{"formula": "melt-quenched amorphous InGaZnO4 (quench rate 3 K/ps)", "case": "In atom (neighbours O at 2.08, 2.10, 2.11, 2.13 and 2.32 Å; nearest metal Ga at 3.14 Å; 3.81 Å from the defect) at an O vacancy (charge +1; the missing O was bonded to 1 In, 1 Ga and 2 Zn; nearest metals Ga at 1.6 Å, In at 2.1 Å, Zn at 2.5 Å, Zn at 2.5 Å and Zn at 3.7 Å)", "xc": "r²SCAN", "remark": "not checked against measurements; a learned potential made the glass; this method's Ga and In couplings were 30 to 70% too small in two measured radicals; the isotropic part lacks core polarization; this form is never the stable one in HSE06", "isotropic ¹¹⁵In HFCC [MHz]": 126, "¹¹⁵In A-tensor principal value (smallest by absolute value) [MHz]": 125, "¹¹⁵In hyperfine interaction along the principal axis of second-strongest coupling [MHz]": 125, "largest-magnitude eigenvalue of the In-115 hyperfine matrix [MHz]": 129}